Computed values

Li<sub>4</sub>ZnN<sub>2</sub> (R-3m) by SevenNet-0 (machine-learned potential) => G<sub>VRH</sub> 39.20 GPa, Young's modulus E in the Hill approximation 98.64 GPa, second-order elastic constant C<sub>11</sub> 115.2 GPa, second-order elastic constant C<sub>12</sub> 31.56 GPa, second-order elastic constant C<sub>13</sub> 31.56 GPa, second-order elastic constant C<sub>33</sub> 213.5 GPa
CaMgIn<sub>2</sub> (Fm-3m) by DFT-LDA => G<sub>VRH</sub> 21.21 GPa, Young's modulus E in the Hill approximation 55.22 GPa, second-order elastic constant C<sub>11</sub> 65.34 GPa, second-order elastic constant C<sub>12</sub> 36.97 GPa, second-order elastic constant C<sub>44</sub> 27.78 GPa, Voigt-Reuss-Hill Poisson ratio ν<sub>VRH</sub> 0.302
MgLu2HfO6 (R-3) by DFT (PBEsol) => G<sub>VRH</sub> 70.92 GPa, Young's modulus E in the Hill approximation 176.8 GPa, second-order elastic constant C<sub>11</sub> 329.7 GPa, second-order elastic constant C<sub>12</sub> 122.1 GPa, second-order elastic constant C<sub>13</sub> 41.65 GPa
hexagonal GaP by DFT (PBEsol) => G<sub>VRH</sub> 52.61 GPa, Young's modulus E in the Hill approximation 130.7 GPa, highest phonon frequency at q = 0 for the cell used in the calculation 365.8 cm^-1, Voigt-Reuss-Hill Poisson ratio ν<sub>VRH</sub> 0.242, polycrystalline P-wave velocity 6.092 km/s, shear sound speed (polycrystalline) 3.555 km/s; vs lab value: GaP (F-43m): Young's modulus = 139 GPa (polycrystal, 298 K), Poisson's ratio = 0.31 (single crystal), longitudinal speed of sound = 6.32 km/s (298 K), transverse speed of sound = 3.75 km/s; GaP (zincblende, F-43m): shear modulus = 58 GPa (isotropic polycrystal average)
ScCuSnS<sub>3</sub> (P2<sub>1</sub>/m) by SevenNet-l3i5 (machine-learned potential) => G<sub>VRH</sub> 21.06 GPa, Young's modulus E in the Hill approximation 54.28 GPa, Voigt-Reuss-Hill Poisson ratio ν<sub>VRH</sub> 0.289, polycrystalline P-wave velocity 3.976 km/s, shear sound speed (polycrystalline) 2.167 km/s, θ<sub>D</sub> from elastic constants 265.3 K
SnGe<sub>3</sub>Si<sub>6</sub> (Imm2) by BEEF-vdW => G<sub>VRH</sub> 52.18 GPa, Young's modulus E in the Hill approximation 126.1 GPa, Voigt-Reuss-Hill Poisson ratio ν<sub>VRH</sub> 0.208, empirical Vickers hardness estimate 7.879 GPa, polycrystalline P-wave velocity 6.199 km/s
ScAuZnAl (F-43m) by PET-OMAD-S (machine-learned potential) => G<sub>VRH</sub> 28.30 GPa, Young's modulus E in the Hill approximation 77.84 GPa, second-order elastic constant C<sub>11</sub> 119.6 GPa, second-order elastic constant C<sub>12</sub> 96.04 GPa, second-order elastic constant C<sub>44</sub> 50.22 GPa, Voigt-Reuss-Hill Poisson ratio ν<sub>VRH</sub> 0.375
AgAl3 (Pmmm) by PET-OMAD-S (machine-learned potential) => G<sub>VRH</sub> 28.54 GPa, Young's modulus E in the Hill approximation 77.35 GPa, Voigt-Reuss-Hill Poisson ratio ν<sub>VRH</sub> 0.355, polycrystalline P-wave velocity 5.131 km/s, shear sound speed (polycrystalline) 2.433 km/s, θ<sub>D</sub> from elastic constants 321.7 K
In<sub>5</sub>GaSb<sub>6</sub> (C222) by DFT (PBEsol) => G<sub>VRH</sub> 21.49 GPa, Young's modulus E in the Hill approximation 55.44 GPa, Voigt-Reuss-Hill Poisson ratio ν<sub>VRH</sub> 0.290, empirical Vickers hardness estimate 3.245 GPa, polycrystalline P-wave velocity 3.581 km/s, shear sound speed (polycrystalline) 1.948 km/s
Pt2AuCu (P4/mmm) by MACE-MPA-0 (machine-learned potential) => G<sub>VRH</sub> 47.88 GPa, Young's modulus E in the Hill approximation 131.7 GPa, second-order elastic constant C<sub>11</sub> 265.3 GPa, second-order elastic constant C<sub>12</sub> 101.1 GPa, second-order elastic constant C<sub>13</sub> 160.8 GPa, second-order elastic constant C<sub>33</sub> 200.5 GPa
CsAlSi (P-6m2) by AM05 => G<sub>VRH</sub> 21.33 GPa, Young's modulus E in the Hill approximation 52.38 GPa, second-order elastic constant C<sub>11</sub> 90.44 GPa, second-order elastic constant C<sub>12</sub> 29.81 GPa, second-order elastic constant C<sub>13</sub> 3.87 GPa
NaBaSeF (P4/nmm) by PET-MAD-S 1.6 (machine-learned potential) => G<sub>VRH</sub> 21.64 GPa, Young's modulus E in the Hill approximation 54.66 GPa, second-order elastic constant C<sub>11</sub> 79.23 GPa, second-order elastic constant C<sub>12</sub> 12.96 GPa, second-order elastic constant C<sub>13</sub> 26.55 GPa, second-order elastic constant C<sub>33</sub> 56.06 GPa
Fe<sub>2</sub>SnGe (P4/mmm) by PET-OMat-S (machine-learned potential) => G<sub>VRH</sub> 46.83 GPa, Young's modulus E in the Hill approximation 126.6 GPa, second-order elastic constant C<sub>11</sub> 200.4 GPa, second-order elastic constant C<sub>12</sub> 127.1 GPa, second-order elastic constant C<sub>13</sub> 96.17 GPa, second-order elastic constant C<sub>33</sub> 236.7 GPa
TiVBr<sub>6</sub> (P-31m) by HSE06+D3(BJ) => G<sub>VRH</sub> 10.48 GPa, Young's modulus E in the Hill approximation 26.17 GPa, second-order elastic constant C<sub>11</sub> 29.76 GPa, second-order elastic constant C<sub>12</sub> 7.05 GPa, second-order elastic constant C<sub>13</sub> 4.68 GPa, second-order elastic constant C<sub>33</sub> 75.00 GPa
HfSnPtSe<sub>6</sub> (R3) by PET-OMat-S+D3(BJ) (machine-learned potential) => G<sub>VRH</sub> 10.28 GPa, Young's modulus E in the Hill approximation 28.46 GPa, second-order elastic constant C<sub>11</sub> 77.49 GPa, second-order elastic constant C<sub>12</sub> 65.40 GPa, second-order elastic constant C<sub>13</sub> 24.20 GPa, second-order elastic constant C<sub>33</sub> 38.04 GPa
CaTa<sub>2</sub>O<sub>6</sub> (P-31m) by PET-OMAD-S (machine-learned potential) => G<sub>VRH</sub> 51.88 GPa, Young's modulus E in the Hill approximation 134.3 GPa, second-order elastic constant C<sub>11</sub> 261.1 GPa, second-order elastic constant C<sub>12</sub> 133.9 GPa, second-order elastic constant C<sub>13</sub> 57.86 GPa, second-order elastic constant C<sub>33</sub> 105.1 GPa